PBE0@PBE predicts that In3Ga3P5As (P3m1) has a computed band-gap energy of 1.42 eV.

GGA-PBE predicts that tetragonal LaSi2NbO8 (I-4m2) (remark: doubtful) has an electron band mass of 6.12 m0.

LDA predicts that trigonal ordered In0.5Ga0.5As (P3m1) (remark: without LO-TO splitting) has a highest optical phonon frequency at Γ of 252 cm-1.

GGA-PBEsol predicts that cubic aluminum antimonide (F-43m) (under biaxial strain of +1.2% in the (111) plane) has a length of lattice vector a of 6.204 angstrom, a mass density of 4.138 g/cm^3, a mean nearest-neighbour distance of 2.673 angstrom, a shortest bond length from Al to its first coordination sphere of 2.673 angstrom, a maximum first-shell bond length around aluminum of 2.691 angstrom and a strain perpendicular to the (111) plane of -0.671 %. Experiment gives unstrained AlSb (zinc blende, F-43m) a = 6.135 Å. Experiment gives unstrained AlSb (zincblende, F-43m) a density of 4.29 g/cm³ (300 K).

r2SCAN+D4 gives tetragonal AgAuMg6 (P4/mmm) (P4/mmm ordered phase, 67% dissimilar pairs) a computed band-gap energy of 0.00 eV.

PET-OMAD-S (machine-learned potential) gives cubic NbVRb2O6 (Fm-3m) a wavenumber of the lowest-lying optical phonon at the Brillouin zone centre (negative if imaginary) of -335.6 cm-1.

mBJ predicts that tetragonal ordered Hf0.5Ti0.5SnO4 (I-42m) has a hole conductivity effective mass (directional harmonic mean) of 3.362 m0.

GGA-PBEsol gives monoclinic ordered Sn0.5Si0.5O2 (P2) a mean atomic volume of 14.8 Å^3/atom.

PET-MAD-S 1.6 (machine-learned potential) gives hexagonal AgK5S3 (P-62m) (using the K5AgSe3 cell parameters) a wavenumber of the lowest-lying optical phonon at the Brillouin zone centre (negative if imaginary) of 54.86 cm-1.

optB88-vdW predicts that trigonal ordered AlSe0.75S0.25 (P3m1) has a computed band-gap energy of 1.34 eV.

vdW-DF-cx gives hexagonal close-packed nickel (without spin polarization) (remark: doubtful) a D(E) averaged from about 0.4 eV below to about 0.4 eV above EF of 2.295 states/eV per atom.

r²SCAN gives triclinic ordered Sn0.25Si0.25Ge0.5O2 (P-1) a mean atomic volume of 9.6 Å^3/atom.